Computed values

| formula | space group | system | functional | remark | result |
|---|---|---|---|---|---|
| free monolayer of MoS2, with one top S in 16 missing | - | - | HSE06//r2SCAN+rVV10 | a thin slab's edges, which may be those of its other face | valence band maximum relative to the vacuum level -6.25 eV; conduction band minimum relative to the vacuum level -4.62 eV |
| amorphous TiO<sub>2</sub> with 4.1 OH/nm² | - | TiCl4 adsorbed on a full inhibitor layer of acetic acid (bound by AcOH + OH* → C2H3O2* + H2O; 4.1 per nm²), less one molecule per cell,, lateral cell area: 1.46 nm² | transition-state theory on ωB97M-V//r2SCAN+rVV10 | not checked against measurements; one patch of a glass that a learned potential made; with estimated vibrations | Arrhenius activation energy of molecular desorption (250 °C) 0.82 eV; log10 of the rate constant of molecular desorption in s⁻¹ (150 °C) 7.7; log10 of the rate constant of molecular desorption in s⁻¹ (250 °C) 9.6; log10 of the rate constant of molecular desorption in s⁻¹ (350 °C) 10.9 |
| c-boron nitride | - | point defect Sb<sub>B</sub>, q = +2 | PBEsol (partly with r2SCAN force constants) + T-matrix | not checked against measurements; the defect's scattering is probably a little low; a weak resonance can come from the cell's size; from a small supercell, whose images affect the defect strongly | resonant phonon-scattering frequency 5.4 THz |
| metal–ferroelectric–metal stack (P4mm BaTiO<sub>3</sub> (001) film, IrAl (001) electrodes with Ir termination, short-circuited) | - | 16 cation planes thick, ending in TiO2 below and BaO above, CsCl-type IrAl strained to fit the film, abrupt single-domain model, polarized toward the top interface | TASK on r2SCAN+rVV10 geometries | the same calculation in HSE06 missed its lab check; the electrode is strained by up to 6.2% | electron barrier (interface that the polarization points away from) 0.51 eV; electron barrier (interface that the polarization points toward) 0.86 eV; hole barrier (interface that the polarization points away from) 2.12 eV; hole barrier (interface that the polarization points toward) 1.76 eV |
| Pt | Fm-3m | in shear on (001) along [100], other stresses relaxed | DFT (r2SCAN) | a lower, probably false magnetic state was set aside | shortest Pt-Pt distance (among the unstrained crystal's neighbours, at the highest stress) 2.74 Å; longest Pt-Pt distance (among the unstrained crystal's neighbours, at the highest stress) 2.88 Å |
| LaRu4B4 | P42/n | r2SCAN structure | r2SCAN with spin–orbit coupling + Boltzmann transport with a constant mean free path | not checked against measurements | transverse orbital magnetoresistance Δρ/ρ (averaged over three axes, with field times mean free path at 100 T nm) 2.0 %; transverse orbital magnetoresistance Δρ/ρ (averaged over three axes, with field times mean free path at 1000 T nm) 49 %; longitudinal orbital magnetoresistance Δρ/ρ (averaged over three axes, with field times mean free path at 100 T nm) 0.80 %; longitudinal orbital magnetoresistance Δρ/ρ (averaged over three axes, with field times mean free path at 1000 T nm) 16 % |
| AlH(N(CH<sub>3</sub>)<sub>3</sub>)* → Al(N(CH<sub>3</sub>)<sub>3</sub>)* + H* on the Al/Ni-terminated NiAl(110) surface | - | - | harmonic transition-state theory on rev-vdW-DF2 | this method missed its lab check on barriers | log10 of the forward rate constant in s⁻¹ (200 °C) 10.9; log10 of the forward rate constant in s⁻¹ (300 °C) 11.3; log10 of the forward rate constant in s⁻¹ (400 °C) 11.6; log10 of the backward rate constant in s⁻¹ (300 °C, per site at unit coverages) 11.2 |
| O-covered Al(100) at a coverage of 3.1 O atoms/nm², starting from the clean surface | - | lateral cell area of 1.27 nm² | r2SCAN+rVV10 | a rebuilt layer, which a real surface needn't reach; from a provisional projection | mean O-Al ICOHP (added O bonded to 3 Al) -5.12 eV; mean O-Al bond order ICOBI (added O bonded to 3 Al) 0.51 |